Relaxed structures from a DFT study of interstitial H near the interface of Si2N2O on Si(001)

They can include metastable forms and reference structures, such as a clean host or a free molecule. Learned potentials proposed many of the starting structures, and made any amorphous part.

A periodic cell (H9N50O25Si161, net moment 1 μB), relaxed in r2SCAN:
245
Lattice="11.5491 0 0 0 11.5491 0 -0.0578 0.2343 28.0609" pbc="T T T"
O 7.365 7.468 0.09
N 11.326 0.228 0.183
N 3.467 3.307 0.343
Si 6.53 11.478 0.681
Si 9.234 3.893 0.818
Si 1.382 0.298 0.908
Si 5.077 3.688 0.904
Si 5.903 7.614 0.867
Si 1.357 7.746 0.916
Si 9.698 0.077 1.003
Si 10.474 7.777 1.02
Si 2.053 3.983 1.16
Si 5.821 1.814 2.09
Si 9.62 5.85 2.121
Si 5.965 9.631 2.1
Si 1.894 9.781 2.053
Si 5.601 5.688 2.173
Si 9.555 2.039 2.254
Si 9.749 9.655 2.265
Si 1.675 2.046 2.428
Si 1.907 5.958 2.366
Si 3.902 9.744 3.38
Si 3.822 1.914 3.484
Si 7.636 5.827 3.453
Si 7.632 1.993 3.575
Si 11.47 5.79 3.62
Si 7.781 9.613 3.582
Si 0.088 9.737 3.632
Si 3.831 5.917 3.671
Si 11.369 2.026 3.758
Si 3.838 3.878 4.867
Si 7.675 3.94 4.888
Si 7.681 7.705 4.935
Si 3.868 7.882 4.913
Si 3.833 11.586 4.884
Si 7.703 11.586 4.91
Si 11.517 0.065 5.029
Si -0.009 7.765 4.951
Si 11.48 3.946 5.051
Si 5.75 3.933 6.247
Si 1.936 0.064 6.304
Si 5.762 0.059 6.256
Si 1.933 3.892 6.271
Si 9.542 3.933 6.336
Si 1.937 7.788 6.287
Si 5.766 7.801 6.309
Si 9.605 7.753 6.316
Si 9.578 11.592 6.341
Si 5.762 2.007 7.609
Si 1.944 5.823 7.615
Si 5.739 5.837 7.638
Si 1.927 1.994 7.653
Si 9.583 1.994 7.667
Si 9.59 5.836 7.693
Si 1.915 9.698 7.669
Si 5.761 9.724 7.667
Si 9.581 9.677 7.693
Si -0.016 1.999 8.996
Si 3.851 2.022 8.997
Si 7.658 2.004 9.014
Si 0.015 5.799 8.983
Si 3.827 5.814 9.017
Si 7.652 5.83 9.029
Si -0.012 9.691 9.024
Si 3.839 9.718 9.036
Si 7.659 9.72 9.057
Si 0.009 7.721 10.323
Si 3.833 7.752 10.337
Si -0.013 0.094 10.366
Si 3.841 0.13 10.376
Si 7.661 0.117 10.41
Si -0.001 3.898 10.399
Si 3.821 3.903 10.421
Si 7.664 3.899 10.415
Si 7.647 7.762 10.36
Si 9.617 7.727 11.636
Si 9.617 0.105 11.727
Si 1.915 0.167 11.727
Si 5.726 7.721 11.713
Si 1.922 7.758 11.695
Si 5.732 0.13 11.779
Si 1.897 3.898 11.817
Si 5.738 3.879 11.795
Si 9.615 3.891 11.763
Si 9.627 9.654 12.946
Si 1.908 9.742 12.953
Si 5.699 9.675 12.988
Si 5.753 5.812 13.12
Si 1.925 5.872 13.116
Si 9.578 5.858 13.058
Si 9.659 1.981 13.179
Si 1.891 1.998 13.265
Si 5.725 2.011 13.261
Si 7.671 9.54 14.206
Si 3.775 9.699 14.339
Si 0.001 9.825 14.278
Si 11.495 5.991 14.389
Si 7.738 1.939 14.532
Si 3.854 5.801 14.51
Si 7.683 5.774 14.474
Si 3.791 1.989 14.71
Si 11.518 2.041 14.693
Si 7.663 11.366 15.593
Si 7.601 7.748 15.735
Si 3.779 7.804 15.719
Si -0.021 7.998 15.666
Si 7.826 3.887 15.909
Si 0 4.191 15.85
Si 3.799 11.445 15.908
Si 11.438 11.494 15.94
Si 3.806 4.006 16.087
Si 9.558 8.221 16.91
Si 5.848 10.692 16.891
Si 1.855 7.869 17.077
Si 5.651 8.178 17.061
Si 5.895 3.674 17.222
Si 1.828 11.108 17.249
Si 9.367 11.119 17.166
Si 9.741 4.419 17.328
Si 1.797 4.648 17.323
O 9.285 1.009 18.001
N 1.685 6.308 18.03
N 1.91 9.449 17.977
N 9.102 9.591 18.057
N 6.08 2.196 18.263
H 10.086 3.352 18.294
O 5.316 7.272 18.435
O 1.491 3.512 18.492
Si 9.766 6.583 18.468
N 1.93 0.663 18.599
N 6.304 4.696 18.625
Si 6.153 0.497 18.718
N 8.259 7.157 19.101
Si 1.725 2.207 19.411
Si 5.5 5.981 19.422
Si 8.845 1.46 19.482
Si 6.636 3.266 19.503
Si 8.297 8.853 19.478
N 4.853 11.214 19.598
Si 3.313 0.347 19.705
Si 1.109 6.562 19.679
N 11.016 7.054 19.652
Si 1.654 9.459 19.677
N 7.494 0.48 19.875
H 7.915 6.677 19.927
O 6.811 9.387 19.932
N 3.368 2.054 19.964
N 8.237 3.019 19.964
N 4.105 5.141 20.001
O 0.074 9.667 20.016
N 2.1 7.916 20.341
O 10.114 1.167 20.447
N 2.515 10.632 20.603
Si 4.114 3.415 20.662
Si 10.844 8.419 20.717
Si 5.504 10.013 20.739
O 5.706 3.122 20.846
N 1.331 5.315 20.778
O 6.268 6.475 20.833
N 0.802 2.487 20.931
N 9.225 8.803 20.948
Si 2.99 5.475 21.241
N 4.719 8.591 21.428
Si 7.48 0.345 21.591
Si 10.839 2.073 21.583
Si 8.426 3.273 21.676
O 10.039 3.502 21.781
Si 1.333 3.902 21.771
Si 3.068 8.13 21.807
N 3.05 3.879 21.877
N 6.013 11.138 21.982
H 7.688 4.448 22.115
Si 5.9 7.458 22.102
O -0.018 8.233 22.185
Si 2.409 10.778 22.274
N 8.692 10.987 22.355
N 8.026 1.782 22.489
N 3.032 6.582 22.52
Si 8.675 9.303 22.487
N 7.156 8.486 22.749
O 3.593 11.737 22.72
O 1.052 11.406 22.838
N 2.596 9.263 22.991
Si 5.117 0.32 23.213
N 10.742 1.431 23.209
Si 9.126 0.732 23.409
N 5.154 2.032 23.385
H 6.031 2.535 23.413
N 0.792 4.257 23.426
N 5.359 6.392 23.458
H 6.756 8.849 23.615
Si 11.103 8.106 23.743
O 7.925 6.069 23.833
Si 0.791 1.071 23.881
N 10.538 6.521 23.911
N 9.729 9.144 23.923
N 2.18 2.108 23.956
Si 3.756 5.969 23.99
Si 3.857 2.596 24.301
Si 11.311 5.117 24.398
N 3.466 4.304 24.454
Si 6.508 5.965 24.592
Si 2.208 9.374 24.647
Si 1.863 3.655 24.654
Si 9.198 5.971 24.769
N 5.394 11.338 24.805
N 0.877 8.242 24.851
H 1.82 10.721 24.949
N 8.551 11.609 24.93
N 9.851 4.374 24.966
H 5.2 10.391 25.105
O 6.507 4.452 25.173
Si 9.202 10.054 25.291
O 0.533 0.703 25.442
N 3.2 6.785 25.407
O 3.462 9.293 25.746
O 6.443 7.093 25.77
N 0.659 5.55 25.867
Si 1.51 7.004 25.872
N 4.099 2.05 25.966
Si 5.396 0.946 26.069
N 6.835 1.94 26.135
O 8.063 9.198 26.094
O 8.931 6.695 26.208
N 1.57 3.208 26.331
O 10.397 10.497 26.313
Si 8.254 1.007 26.397
N 9.806 1.792 26.395
Si 9.677 3.474 26.393
Si 10.974 0.482 26.564
Si 6.803 3.612 26.554
Si 7.702 7.707 26.594
Si 3.554 7.937 26.658
Si 2.913 2.404 27.145
Si 0.839 4.441 27.243
N 8.299 3.904 27.303
H 10.396 5.286 27.394
N 1.989 7.667 27.394
O 5.71 4.225 27.53
O 5.441 11.635 27.457
N 10.656 4.313 27.62
O 4.727 8.007 27.727
H 10.005 8.163 27.668
O 2.382 0.983 27.778
N 8.138 0.295 28.012

A periodic cell (H9N50O25Si161, charge -1), relaxed in r2SCAN:
245
Lattice="11.5491 0 0 0 11.5491 0 -0.0578 0.2343 28.0609" pbc="T T T"
O 7.363 7.468 0.086
N 11.324 0.227 0.179
N 3.464 3.299 0.326
Si 6.531 11.479 0.688
Si 9.258 3.893 0.823
Si 1.381 0.294 0.91
Si 5.068 3.68 0.908
Si 5.902 7.612 0.872
Si 1.351 7.744 0.913
Si 9.696 0.076 1.006
Si 10.476 7.778 1.015
Si 2.061 3.98 1.16
Si 5.819 1.811 2.088
Si 9.619 5.856 2.113
Si 5.959 9.632 2.097
Si 1.889 9.777 2.051
Si 5.603 5.682 2.167
Si 9.558 2.039 2.252
Si 9.742 9.653 2.265
Si 1.679 2.045 2.423
Si 1.901 5.958 2.359
Si 7.632 5.832 3.44
Si 3.899 9.743 3.374
Si 3.822 1.917 3.482
Si 7.632 1.995 3.569
Si 11.465 5.795 3.613
Si 7.775 9.617 3.58
Si 0.083 9.734 3.631
Si 3.828 5.918 3.664
Si 11.372 2.023 3.751
Si 3.835 3.88 4.865
Si 7.675 3.945 4.881
Si 7.678 7.707 4.935
Si 3.868 7.883 4.912
Si 3.833 11.584 4.883
Si 7.702 11.589 4.909
Si 11.518 0.065 5.028
Si 11.48 3.946 5.043
Si 11.535 7.764 4.957
Si 5.751 3.936 6.244
Si 1.937 0.064 6.303
Si 5.761 0.061 6.254
Si 1.93 3.895 6.269
Si 9.542 3.935 6.331
Si 1.937 7.79 6.285
Si 5.765 7.802 6.308
Si 9.601 7.757 6.318
Si 9.578 11.593 6.339
Si 1.925 1.996 7.649
Si 5.761 2.009 7.604
Si 1.941 5.827 7.612
Si 5.741 5.839 7.634
Si 9.585 1.996 7.662
Si 9.59 5.838 7.687
Si 1.919 9.7 7.663
Si 5.76 9.724 7.662
Si 9.581 9.678 7.687
Si -0.016 2.001 8.995
Si 3.851 2.024 8.993
Si 7.659 2.005 9.01
Si 0.012 5.804 8.982
Si 3.827 5.815 9.014
Si 7.652 5.83 9.024
Si -0.011 9.693 9.019
Si 3.84 9.72 9.034
Si 7.66 9.72 9.05
Si 0.01 7.726 10.324
Si 3.835 7.754 10.335
Si -0.01 0.095 10.365
Si 3.841 0.131 10.373
Si 7.662 0.117 10.406
Si 0 3.902 10.398
Si 3.821 3.904 10.419
Si 7.665 3.901 10.412
Si 7.649 7.763 10.357
Si 9.617 7.729 11.635
Si 9.617 0.107 11.722
Si 1.917 0.171 11.724
Si 5.728 7.721 11.709
Si 1.923 7.76 11.692
Si 5.734 0.133 11.772
Si 1.898 3.9 11.812
Si 5.739 3.88 11.79
Si 9.616 3.892 11.759
Si 1.91 9.746 12.949
Si 9.627 9.656 12.943
Si 5.699 9.677 12.982
Si 5.755 5.812 13.116
Si 1.928 5.872 13.112
Si 9.58 5.858 13.056
Si 9.661 1.982 13.174
Si 1.892 2.001 13.262
Si 5.726 2.012 13.255
Si 7.671 9.543 14.204
Si 3.777 9.7 14.337
Si 0.003 9.825 14.276
Si 11.499 5.99 14.388
Si 7.739 1.941 14.53
Si 3.856 5.802 14.509
Si 7.684 5.775 14.473
Si -0.031 2.042 14.694
Si 3.794 1.991 14.71
Si 7.663 11.37 15.59
Si 7.601 7.749 15.732
Si 3.782 7.805 15.717
Si -0.02 7.997 15.663
Si 0.003 4.187 15.849
Si 7.829 3.888 15.907
Si 3.802 11.448 15.906
Si 11.44 11.494 15.937
Si 3.808 4.008 16.084
Si 9.559 8.222 16.906
Si 5.849 10.691 16.887
Si 1.857 7.869 17.072
Si 5.652 8.181 17.058
Si 5.896 3.672 17.215
Si 1.83 11.108 17.244
Si 9.368 11.119 17.16
Si 9.743 4.421 17.324
Si 1.801 4.648 17.318
O 9.286 1.008 18.001
N 1.686 6.309 18.03
N 1.911 9.449 17.977
N 9.102 9.592 18.057
N 6.08 2.195 18.263
H 10.084 3.36 18.297
O 5.318 7.273 18.436
O 1.498 3.515 18.494
Si 9.767 6.585 18.463
N 1.93 0.662 18.6
N 6.304 4.695 18.624
Si 6.152 0.495 18.714
N 8.26 7.157 19.102
Si 1.727 2.207 19.407
Si 5.501 5.98 19.418
Si 8.844 1.459 19.479
Si 6.635 3.265 19.499
Si 8.298 8.853 19.475
N 4.853 11.213 19.599
Si 3.313 0.345 19.703
Si 1.109 6.562 19.675
N 11.016 7.055 19.652
Si 1.656 9.459 19.675
N 7.493 0.478 19.874
H 7.919 6.677 19.929
O 6.813 9.386 19.937
N 3.369 2.053 19.966
N 8.236 3.017 19.963
N 4.106 5.141 20
O 0.077 9.669 20.019
N 2.1 7.915 20.34
O 10.113 1.167 20.446
N 2.518 10.631 20.603
Si 4.114 3.415 20.659
Si 10.845 8.418 20.716
Si 5.504 10.012 20.738
O 5.706 3.123 20.845
N 1.33 5.316 20.777
O 6.267 6.474 20.832
N 0.801 2.488 20.928
N 9.226 8.804 20.947
Si 2.99 5.475 21.238
N 4.72 8.59 21.429
Si 7.48 0.344 21.589
Si 10.839 2.073 21.58
Si 8.424 3.271 21.673
O 10.037 3.501 21.779
Si 1.333 3.902 21.769
Si 3.068 8.129 21.805
N 3.049 3.879 21.873
N 6.013 11.137 21.982
H 7.688 4.447 22.113
Si 5.9 7.455 22.1
O -0.018 8.232 22.185
Si 2.41 10.775 22.274
N 8.691 10.987 22.353
N 8.025 1.781 22.487
N 3.035 6.58 22.518
Si 8.676 9.303 22.485
N 7.159 8.482 22.748
O 3.594 11.73 22.729
O 1.052 11.405 22.835
N 2.594 9.259 22.989
Si 5.119 0.319 23.214
N 10.741 1.431 23.205
Si 9.126 0.732 23.407
N 5.152 2.031 23.379
H 6.028 2.533 23.414
N 0.791 4.257 23.422
N 5.361 6.388 23.456
H 6.767 8.831 23.625
Si 11.103 8.105 23.742
O 7.925 6.066 23.829
Si 0.79 1.069 23.879
N 2.178 2.108 23.948
N 10.538 6.52 23.909
N 9.73 9.144 23.921
Si 3.757 5.966 23.988
Si 3.854 2.591 24.299
N 3.465 4.301 24.449
Si 11.312 5.116 24.398
Si 6.51 5.965 24.592
Si 2.209 9.371 24.646
Si 1.861 3.653 24.651
Si 9.198 5.97 24.767
N 0.878 8.239 24.849
N 5.403 11.34 24.805
H 1.819 10.717 24.945
N 8.551 11.61 24.926
N 9.85 4.375 24.965
H 5.215 10.392 25.105
O 6.511 4.456 25.18
Si 9.202 10.056 25.289
O 0.531 0.699 25.437
N 3.204 6.785 25.402
O 3.465 9.291 25.74
O 6.445 7.1 25.762
N 0.665 5.546 25.862
Si 1.514 7.001 25.871
N 4.095 2.042 25.959
Si 5.4 0.948 26.071
N 6.837 1.944 26.13
O 8.062 9.199 26.088
O 8.93 6.696 26.204
N 1.564 3.201 26.322
O 10.399 10.497 26.306
Si 8.254 1.008 26.397
N 9.807 1.793 26.387
Si 9.677 3.474 26.394
Si 10.975 0.483 26.564
Si 6.806 3.614 26.562
Si 7.702 7.71 26.594
Si 3.557 7.937 26.657
Si 2.907 2.395 27.139
Si 0.846 4.437 27.244
N 8.303 3.905 27.311
H 10.405 5.288 27.395
N 1.993 7.667 27.39
O 5.707 4.218 27.533
O 5.446 11.638 27.457
N 10.661 4.312 27.615
O 4.734 8.007 27.72
H 9.995 8.175 27.667
O 2.374 0.974 27.767
N 8.139 0.296 28.006

A periodic cell (H9N50O25Si161, charge +1), relaxed in HSE06:
245
Lattice="11.5491 0 0 0 11.5491 0 -0.0578 0.2343 28.0609" pbc="T T T"
N 11.398 0.241 0.148
O 7.33 7.56 0.095
N 3.607 3.422 0.464
Si 6.602 11.465 0.678
Si 1.45 0.344 0.893
Si 5.879 7.689 0.871
Si 1.383 7.771 0.93
Si 9.768 0.13 0.982
Si 5.231 3.74 0.977
Si 9.795 3.909 0.97
Si 10.518 7.814 1.045
Si 2.158 4.071 1.221
Si 1.943 9.817 2.047
Si 5.892 1.807 2.109
Si 6.001 9.668 2.14
Si 5.683 5.757 2.201
Si 9.772 5.899 2.214
Si 9.805 9.703 2.262
Si 9.676 2.021 2.368
Si 1.744 2.087 2.434
Si 1.979 6.028 2.421
Si 3.936 9.77 3.401
Si 3.884 1.916 3.492
Si 7.729 5.825 3.478
Si 7.702 1.978 3.607
Si 7.84 9.621 3.59
Si 0.143 9.757 3.633
Si 0.031 5.821 3.715
Si 3.909 5.935 3.706
Si 11.483 2.01 3.835
Si 3.88 0.053 4.907
Si 3.889 3.881 4.877
Si 7.721 3.933 4.909
Si 7.746 7.712 4.939
Si 3.927 7.905 4.933
Si 7.75 11.579 4.933
Si 0.054 7.806 4.984
Si 0.043 0.048 5.075
Si -0.002 3.946 5.1
Si 1.998 0.062 6.342
Si 5.806 0.06 6.273
Si 1.997 3.896 6.302
Si 5.792 3.937 6.261
Si 1.996 7.803 6.311
Si 5.824 7.81 6.317
Si 9.655 7.762 6.332
Si 9.588 3.935 6.353
Si 9.628 11.593 6.356
Si 5.797 2.01 7.621
Si 1.986 5.832 7.632
Si 5.773 5.843 7.645
Si 1.968 1.997 7.677
Si 9.617 1.995 7.681
Si 9.623 5.841 7.704
Si 1.963 9.7 7.7
Si 5.803 9.727 7.683
Si 9.613 9.682 7.713
Si 0.015 2.002 9.006
Si 3.887 2.021 9.014
Si 7.687 2.005 9.023
Si 0.047 5.798 8.99
Si 3.863 5.819 9.03
Si 7.68 5.833 9.036
Si 0.021 9.692 9.035
Si 3.882 9.716 9.054
Si 7.691 9.725 9.073
Si 0.028 7.72 10.326
Si 3.854 7.751 10.348
Si 0.006 0.095 10.371
Si 3.866 0.128 10.387
Si 7.679 0.121 10.419
Si 0.016 3.898 10.404
Si 3.842 3.905 10.428
Si 7.68 3.901 10.418
Si 7.661 7.763 10.365
Si 9.63 7.725 11.632
Si 9.632 0.103 11.729
Si 1.93 0.163 11.728
Si 5.741 7.722 11.721
Si 1.935 7.755 11.696
Si 5.749 0.129 11.789
Si 1.911 3.895 11.818
Si 5.753 3.879 11.8
Si 9.627 3.89 11.762
Si 9.628 9.649 12.941
Si 9.575 5.858 13.048
Si 1.909 9.738 12.952
Si 5.701 9.674 12.994
Si 5.753 5.813 13.119
Si 1.924 5.869 13.112
Si 9.659 1.978 13.174
Si 1.891 1.993 13.261
Si 5.726 2.01 13.262
Si 7.673 9.537 14.203
Si 3.77 9.694 14.336
Si -0.004 9.816 14.271
Si 11.487 5.989 14.374
Si 7.736 1.935 14.525
Si 3.849 5.798 14.502
Si 7.68 5.779 14.463
Si 3.784 1.976 14.704
Si 11.511 2.031 14.682
Si 7.644 11.362 15.587
Si 7.591 7.748 15.73
Si 3.761 7.798 15.712
Si 11.504 7.987 15.658
Si -0.032 4.184 15.826
Si 7.807 3.89 15.887
Si 3.774 11.434 15.909
Si 11.408 11.483 15.925
Si 3.779 3.996 16.067
Si 9.538 8.22 16.917
Si 5.827 10.685 16.884
Si 5.635 8.179 17.043
Si 1.828 7.85 17.06
Si 5.87 3.671 17.189
Si 1.786 11.083 17.234
Si 9.339 11.109 17.16
Si 9.708 4.417 17.305
Si 1.758 4.631 17.294
O 9.254 0.99 18.004
N 1.662 6.285 18.016
N 1.862 9.427 17.962
N 9.081 9.587 18.056
N 6.062 2.197 18.234
H 10.038 3.348 18.269
O 5.295 7.271 18.417
O 1.431 3.496 18.464
Si 9.735 6.571 18.46
N 1.869 0.637 18.591
N 6.267 4.693 18.603
Si 6.123 0.499 18.708
N 8.236 7.157 19.108
Si 1.66 2.19 19.374
Si 5.481 5.987 19.397
Si 8.81 1.444 19.478
Si 6.636 3.264 19.462
Si 8.283 8.857 19.481
N 4.819 11.228 19.594
Si 3.263 0.323 19.673
Si 1.094 6.533 19.656
N 10.993 6.988 19.658
Si 1.614 9.423 19.657
N 7.445 0.491 19.88
N 3.317 2.054 19.887
N 8.223 3.014 19.947
H 7.897 6.683 19.938
N 4.058 5.134 19.97
O 6.805 9.407 19.965
O 0.052 9.599 20.05
N 2.087 7.883 20.32
O 10.084 1.155 20.436
Si 4.1 3.422 20.47
N 2.475 10.601 20.574
Si 10.817 8.345 20.732
Si 5.484 10.045 20.747
O 5.661 3.131 20.778
N 1.362 5.268 20.762
O 6.199 6.474 20.824
N 0.769 2.482 20.924
N 9.214 8.791 20.944
Si 2.987 5.484 21.244
N 4.705 8.621 21.424
Si 7.438 0.347 21.597
Si 10.796 2.054 21.576
Si 8.402 3.264 21.66
O 10.015 3.495 21.763
N 3.074 3.799 21.849
Si 1.228 3.906 21.782
Si 3.053 8.163 21.775
N 5.959 11.172 22.005
H 7.659 4.444 22.083
Si 5.886 7.483 22.093
O 11.478 8.081 22.195
Si 2.35 10.787 22.242
N 8.653 10.982 22.344
N 7.995 1.782 22.478
N 3.037 6.604 22.485
Si 8.671 9.297 22.48
O 3.514 0.273 22.575
N 7.182 8.431 22.759
O 1.028 11.449 22.833
N 2.55 9.281 22.976
Si 5.001 0.412 23.169
N 10.698 1.427 23.194
N 5.032 2.129 23.261
H 5.905 2.634 23.265
Si 3.57 2.961 23.337
Si 9.089 0.724 23.405
N 0.77 4.245 23.439
N 5.348 6.471 23.459
H 6.849 8.677 23.69
Si 11.043 8.005 23.757
Si 0.759 1.129 23.855
N 2.142 2.192 23.905
N 9.733 9.13 23.902
O 7.872 5.837 23.998
Si 3.747 6.061 23.973
N 10.455 6.444 24.014
N 3.428 4.39 24.314
Si 11.271 5.04 24.456
Si 6.412 5.934 24.637
Si 2.1 9.334 24.633
Si 1.906 3.725 24.795
N 0.854 8.12 24.825
N 5.16 11.409 24.768
Si 9.16 5.875 24.933
H 1.57 10.629 24.938
N 8.52 11.587 24.914
H 4.961 10.445 25.001
O 6.071 4.425 25.116
N 9.867 4.332 25.178
Si 9.213 10.053 25.273
O 0.563 0.799 25.428
N 3.227 6.806 25.422
O 3.355 9.321 25.737
N 0.807 5.388 25.812
O 6.414 7.066 25.808
Si 1.527 6.926 25.87
N 6.851 1.908 26.042
Si 5.429 0.863 26.1
O 8.079 9.183 26.067
Si 5.845 3.29 26.246
N 4.454 2.263 26.319
O 8.884 6.689 26.299
O 10.433 10.527 26.25
Si 8.267 1.024 26.372
N 9.793 1.773 26.368
N 1.797 3.204 26.423
Si 10.988 0.517 26.538
Si 9.753 3.455 26.643
Si 7.673 7.719 26.609
Si 3.513 7.983 26.668
Si 3.085 2.479 27.293
Si 0.917 4.371 27.314
N 1.963 7.633 27.393
O 5.57 11.477 27.421
O 5.949 4.184 27.594
O 4.679 8.076 27.747
H 10.041 8.125 27.694
O 2.546 1.024 27.841
N 8.579 3.949 27.764
N 10.944 3.916 27.788
H 7.583 4.057 27.808
N 8.186 0.332 28.015

A periodic cell (H9N50O25Si161, net moment 1 μB), relaxed in HSE06:
245
Lattice="11.5491 0 0 0 11.5491 0 -0.0578 0.2343 28.0609" pbc="T T T"
O 7.342 7.48 0.068
N 11.312 0.236 0.167
N 3.449 3.305 0.373
Si 6.52 11.489 0.674
Si 5.888 7.631 0.846
Si 1.368 0.313 0.892
Si 5.065 3.685 0.879
Si 1.383 7.743 0.917
Si 9.696 0.083 0.979
Si 10.513 7.783 1.037
Si 2.008 3.992 1.155
Si 10.425 3.892 1.312
Si 1.903 9.791 2.046
Si 5.831 1.824 2.089
Si 5.969 9.639 2.097
Si 5.61 5.694 2.156
Si 9.739 5.903 2.244
Si 9.773 9.663 2.265
Si 1.689 2.044 2.438
Si 9.628 1.971 2.359
Si 1.929 5.961 2.383
Si 3.911 9.751 3.382
Si 3.839 1.904 3.486
Si 7.664 5.803 3.453
Si 7.646 2.01 3.584
Si 7.796 9.612 3.572
Si 0.113 9.742 3.64
Si 0.008 5.846 3.734
Si 3.859 5.917 3.676
Si 11.435 1.968 3.848
Si 3.857 3.873 4.866
Si 7.694 3.94 4.912
Si 7.705 7.699 4.92
Si 3.892 7.886 4.914
Si 3.862 11.585 4.893
Si 7.726 11.587 4.902
Si 0.039 7.812 5.015
Si 11.516 3.937 5.078
Si 0.023 11.572 5.095
Si 5.79 0.057 6.261
Si 1.966 3.887 6.291
Si 5.761 3.932 6.255
Si 9.569 3.933 6.349
Si 1.985 7.804 6.324
Si 5.792 7.799 6.306
Si 9.619 7.757 6.325
Si 1.989 11.597 6.343
Si 9.596 11.586 6.35
Si 5.782 2.005 7.615
Si 1.968 5.823 7.628
Si 5.753 5.838 7.642
Si 1.955 1.991 7.67
Si 9.6 1.991 7.675
Si 9.604 5.838 7.701
Si 1.958 9.697 7.714
Si 5.788 9.721 7.672
Si 9.585 9.677 7.71
Si 0.002 1.998 9.001
Si 3.875 2.02 9.01
Si 7.674 2.004 9.021
Si 0.031 5.798 8.988
Si 3.847 5.814 9.029
Si 7.665 5.83 9.035
Si 0.003 9.69 9.03
Si 3.877 9.716 9.061
Si 7.671 9.72 9.075
Si 0.02 7.719 10.326
Si -0.002 0.093 10.37
Si 3.863 0.132 10.389
Si 7.671 0.121 10.419
Si 0.01 3.896 10.402
Si 3.836 3.902 10.429
Si 7.674 3.9 10.419
Si 3.85 7.747 10.35
Si 7.656 7.759 10.368
Si 9.627 7.725 11.637
Si 9.627 0.106 11.731
Si 1.926 0.165 11.728
Si 5.739 7.72 11.724
Si 1.931 7.757 11.697
Si 5.746 0.135 11.793
Si 1.907 3.896 11.819
Si 5.749 3.88 11.802
Si 9.626 3.891 11.765
Si 9.634 9.653 12.945
Si 1.913 9.741 12.953
Si 5.704 9.677 12.993
Si 5.758 5.814 13.124
Si 1.928 5.871 13.116
Si 9.582 5.858 13.059
Si 9.665 1.981 13.18
Si 1.895 1.996 13.265
Si 5.731 2.015 13.269
Si 7.677 9.541 14.203
Si 3.777 9.698 14.337
Si 0.005 9.827 14.276
Si 11.497 5.993 14.388
Si 7.744 1.943 14.532
Si 3.856 5.802 14.508
Si 7.686 5.777 14.472
Si -0.029 2.04 14.692
Si 3.792 1.986 14.71
Si 7.659 11.366 15.588
Si 3.772 7.805 15.716
Si 7.6 7.753 15.728
Si -0.025 8 15.663
Si -0.006 4.192 15.847
Si 7.819 3.892 15.905
Si 3.794 11.439 15.907
Si 11.435 11.492 15.937
Si 3.801 4.006 16.079
Si 9.551 8.229 16.907
Si 5.845 10.686 16.886
Si 5.65 8.174 17.05
Si 1.847 7.867 17.076
Si 5.887 3.667 17.218
Si 9.36 11.118 17.161
Si 9.729 4.428 17.316
Si 1.791 4.647 17.32
Si 1.823 11.102 17.253
O 9.275 1.002 17.999
N 1.677 6.307 18.02
N 1.895 9.445 17.973
N 9.097 9.594 18.046
N 6.069 2.191 18.249
H 10.057 3.36 18.281
O 5.317 7.256 18.41
O 1.49 3.498 18.471
Si 9.76 6.591 18.459
N 1.925 0.657 18.597
N 6.292 4.686 18.616
Si 6.14 0.496 18.714
N 8.253 7.166 19.084
Si 1.718 2.205 19.407
Si 5.49 5.973 19.41
Si 8.83 1.454 19.477
Si 6.624 3.255 19.495
Si 8.293 8.858 19.47
N 11.008 7.047 19.639
N 4.842 11.212 19.587
Si 3.301 0.341 19.704
Si 1.102 6.558 19.671
Si 1.642 9.452 19.674
N 7.476 0.481 19.868
N 8.227 3.013 19.947
H 7.891 6.686 19.901
O 6.808 9.394 19.925
N 3.358 2.05 19.956
N 4.097 5.133 19.987
O 0.069 9.652 20.023
N 2.091 7.909 20.33
O 10.101 1.166 20.437
Si 4.103 3.414 20.648
N 2.506 10.623 20.597
Si 10.835 8.402 20.715
Si 5.498 10.02 20.733
O 5.693 3.115 20.832
N 1.328 5.307 20.76
O 6.253 6.482 20.811
N 0.789 2.488 20.916
N 9.22 8.804 20.934
Si 2.981 5.473 21.226
N 4.712 8.601 21.415
Si 7.468 0.342 21.584
Si 10.826 2.071 21.573
Si 8.415 3.263 21.659
O 10.024 3.496 21.763
Si 1.325 3.897 21.765
Si 3.06 8.136 21.794
N 3.041 3.879 21.861
N 6.001 11.139 21.979
H 7.674 4.439 22.091
Si 5.889 7.464 22.082
O 11.5 8.191 22.185
Si 2.39 10.777 22.27
N 8.68 10.983 22.34
N 8.017 1.775 22.473
N 3.03 6.585 22.497
Si 8.67 9.299 22.474
N 7.167 8.455 22.741
O 3.578 11.735 22.697
O 1.047 11.423 22.837
N 2.573 9.26 22.982
Si 5.093 0.315 23.207
N 10.727 1.427 23.191
Si 9.116 0.728 23.394
N 5.132 2.021 23.385
H 6.004 2.529 23.399
N 0.777 4.257 23.402
N 5.348 6.425 23.433
H 6.788 8.778 23.629
Si 11.07 8.076 23.744
Si 0.777 1.089 23.877
O 7.916 5.95 23.898
N 10.497 6.502 23.936
N 9.719 9.144 23.911
N 2.161 2.127 23.951
Si 3.747 5.98 23.968
Si 3.834 2.607 24.292
N 3.449 4.32 24.422
Si 11.305 5.106 24.395
Si 6.464 5.934 24.57
Si 2.164 9.361 24.636
Si 1.851 3.688 24.654
Si 9.197 5.916 24.838
N 0.853 8.218 24.843
N 5.334 11.311 24.799
H 1.74 10.699 24.935
N 8.524 11.6 24.906
N 9.906 4.357 25.044
O 6.262 4.408 25.069
H 5.073 10.379 25.088
Si 9.18 10.053 25.274
O 0.49 0.721 25.432
N 3.202 6.809 25.383
O 3.413 9.31 25.745
N 0.709 5.516 25.818
O 6.427 7.04 25.771
Si 1.51 6.987 25.855
N 4.092 2.063 25.962
Si 5.356 0.921 26.054
N 6.792 1.902 26.084
O 8.032 9.19 26.061
O 8.913 6.708 26.23
N 1.603 3.221 26.32
O 10.354 10.513 26.311
Si 8.221 0.998 26.374
N 9.736 1.791 26.393
Si 6.67 3.575 26.415
Si 10.924 0.508 26.549
Si 9.687 3.492 26.507
Si 7.675 7.704 26.569
Si 3.535 7.949 26.642
Si 2.904 2.421 27.141
N 8.165 3.954 27.083
Si 0.794 4.427 27.213
N 1.981 7.651 27.387
O 5.681 4.202 27.5
O 5.422 11.639 27.462
N 10.749 4.082 27.69
H 8.179 4.784 27.656
O 4.706 8.027 27.717
H 10.01 8.094 27.695
O 2.375 0.998 27.779
N 8.117 0.305 28.015
